Simulation summary

In1 Li3 (Fm-3m) by PBEsol -> mass density 3.179 g/cm3